{"compound": "dication [Co(C3H4N2)3(H2O)3]²⁺ in water", "system": "octahedral, quartet, ligand bound by 3 ring N, protonated at ring N ×3; ligand, in any protonation state: imidazole", "method": "ωB97M-V/SMD//B3LYP-D4 with no outer waters", "Wiberg bond order between cobalt and the coordinated ring nitrogen": 0.22, "Wiberg bond index between cobalt and the aqua ligand": 0.12}